an adlayer of BH on W(110), 1.14 nm² cell
functional: r²SCAN+rVV10//rev-vdW-DF2
average formation energy per adsorbate at a coverage of 20.2 nm⁻², relative to gas-phase BH3 and H2: -1.78 eV
average formation energy per adsorbate at a coverage of 23.7 nm⁻², relative to gas-phase BH3 and H2: -1.54 eV

atomic Ir adsorbed on Si-terminated IrSi(011) (axes b < a < c), 1.57 nm² surface supercell
functional: r²SCAN+rVV10//rev-vdW-DF2
remark: not checked against measurements; the surface itself rearranges; lies above a mixture of thinner and denser layers in rev-vdW-DF2
mean formation energy per adsorbate under Ir-rich conditions (μ_Ir of the bulk solid) at 2.5 nm⁻²: 1.15 eV
mean formation energy per adsorbate under Ir-rich conditions (μ_Ir of the bulk solid) at 5.1 nm⁻²: 1.05 eV
mean formation energy per adsorbate under Ir-rich conditions (μ_Ir of the bulk solid) at 7.6 nm⁻²: 0.94 eV

an adlayer of atomic F on Si-terminated hexagonal MoSi2(10-11), 1.07 nm² cell
functional: r²SCAN+rVV10//rev-vdW-DF2
remark: not checked against measurements; the surface itself rearranges; lies above a mixture of thinner and denser layers in rev-vdW-DF2
E_f per adsorbate at 5.6 nm⁻² (average, referenced to F2(g)): -4.17 eV

SiH3/TaSi2(10-12) adlayer system with Si termination, 1.53 nm² surface supercell
functional: optB88-vdW//rev-vdW-DF2
remark: not checked against measurements
average formation energy per adsorbate at a coverage of 0.7 nm⁻², relative to gas-phase SiH4 and H2: -0.73 eV
average formation energy per adsorbate at a coverage of 2.6 nm⁻², relative to gas-phase SiH4 and H2: -0.81 eV
average formation energy per adsorbate at a coverage of 3.9 nm⁻², relative to gas-phase SiH4 and H2: -0.78 eV
average formation energy per adsorbate at a coverage of 5.2 nm⁻², relative to gas-phase SiH4 and H2: -0.74 eV